Computed values

formula, space group, system, theory, remark, result, expt.
Tl4TeO5, "P-1, no. 2", -, HSE06 hybrid DFT, -, calculated smallest direct gap 1.82 eV, -
Lu3TaO7, "C222_1, no. 20", -, "an optimally tuned hybrid (PBE-based, with a spin-orbit correction)", -, calculated Eg^dir − Eg (optimally tuned hybrid) 0.14 eV, -
NiV3S6, P1, -, r2SCAN meta-GGA, "metallic, and in good metals electrons carry most of the heat", Debye average elastic wave velocity (vm) 3.74 km/s; maximum sound velocity over all directions 6.35 km/s; slowest speed of sound in any crystal direction 3.02 km/s; Zac (polycrystalline) 22.8 MRayl; minimum lattice thermal conductivity at room temperature (Cahill model) 0.94 W/mK, -
TiVC2, "R-3m, no. 166", -, r2SCAN meta-GGA, -, cell volume per atom 9 Å3/atom, -
NaLaGe, "Pnma, no. 62", -, HSE06 hybrid DFT, -, enthalpy of formation -0.5 eV/atom, -
CuMnF4, "Pmc2_1, no. 26", -, r²SCAN+U, -, maximum local magnetic moment 4.16 μ_B; magnetisation μ0M 0.58 T; absolute value of the spin polarization at EF 100 %, -
BeB2S4, "Pc, no. 7", -, HSEsol, -, enthalpy of formation -0.7 eV/atom, -
B2 ZrPd, Pm-3m, -, DFT (PBE), -, theoretical density 8.71 g/cc; crystal binding energy relative to isolated atoms 5.54 eV/atom; DOS at the Fermi level 1.20 per eV per atom, -
Ar2NaIF6, Fm-3m, -, r2SCAN meta-GGA, -, elastic shear modulus 7.5 GPa; Young modulus 20 GPa, -
infinite-layer CaFeO2, "P4/mmm, no. 123", -, r2SCAN meta-GGA, -, enthalpy of formation -2.3 eV/atom, -
MnB2O4, "C222, no. 21", -, r²SCAN+U, -, cell volume per atom 8 Å3/atom, -
Cu2CrO5, "I4_1/a, no. 88", -, r²SCAN+U, -, maximal altermagnetic spin-splitting energy 0.43 eV; average altermagnetic spin splitting 0.081 eV; stabilization energy of the best altermagnetic state over the best non-altermagnetic state 4.1 meV per magnetic atom, -
cubic elpasolite Rb2NaLuF6, -, -, DD-r²SCANH with spin-orbit coupling, -, calculated VBM–CBM gap 12.4 eV, -
IrTeBr, "Pmmn, no. 59", -, r²SCAN+D4, -, cell volume per atom 26 Å3/atom, -
ThAsN, "P4/nmm, no. 129", spin polarization neglected, r²SCAN+rVV10, -, enthalpy of formation -1.5 eV/atom, -
CsMgCl3, "P6_3/mmc, no. 194", -, r²SCAN+rVV10, -, theoretical density 3.19 g/cc; energy relative to competing phases -26 meV/atom; crystal binding energy relative to isolated atoms 3.66 eV/atom, "density 3.09 g/cm³ (hexagonal, CsNiCl3 type, single crystal, X-ray density)"
La5HgN2, Cmmm, -, r2SCAN meta-GGA, -, enthalpy of formation -0.9 eV/atom, -
KHg2TaF6, "Fm-3m, no. 225", -, r2SCAN meta-GGA, -, enthalpy of formation -2.7 eV/atom, -
Mn6P2Se3, "R-3m, no. 166", -, r²SCAN+rVV10, -, enthalpy of formation -0.7 eV/atom, -
FeO, "Pnma, no. 62", -, r²SCAN+rVV10, -, enthalpy of formation -1.3 eV/atom, "FeO (wüstite, Fm-3m): formation enthalpy -272 kJ/mol, or -1.41 eV/atom (298.15 K, actual composition about Fe0.95O)"
FeVMoO7, "P6_3, no. 173", -, r²SCAN+U, -, theoretical density 3.00 g/cc; energy relative to competing phases 14 meV/atom, -
CsIO4, "I4_1/a, no. 88", -, r²SCAN+rVV10, -, magnetization M 0.0 μB/atom, -
KLiCd3O4, "Cm, no. 8", -, r2SCAN meta-GGA, -, cell volume per atom 15 Å3/atom, -
SrCo2O6, "P-31m, no. 162", -, r2SCAN meta-GGA, -, maximum local magnetic moment 1.08 μ_B; magnetisation μ0M 0.43 T; absolute value of the spin polarization at EF 100 %; ferromagnetic stabilization energy relative to the lowest competing magnetic order 4 meV per magnetic atom, -